{"formula": "TaWS3Te", "sg": "P3m1", "xc": "r2SCAN+rVV10", "remark": "doubtful", "density of states within about 0.4 eV of the Fermi level [states/eV per atom]": 0.372}
{"formula": "ordered Si0.5Ge0.25Sn0.25", "sg": "R3m", "case": "(11-20) surface plane, 8.2 Å film, hydrogen-capped", "xc": "GGA-PBEsol", "surface energy relative to the bulk and H2 molecules [J/m²]": 0.225}
{"formula": "InGa2AlAs4", "sg": "R3m", "case": "Zn substituting for Ga (site 1 of 4), 1 in 12", "xc": "r2SCAN+D3(BJ)", "remark": "doubtful: it includes the strain energy of another functional's geometry", "substitution energy [eV]": 0.8}
{"formula": "SnGeSeTe", "sg": "R3m", "case": "(11-20) surface plane, 8.4 Å film", "xc": "PET-OMAD-S (machine-learned potential)", "surface energy [J/m2]": 0.3}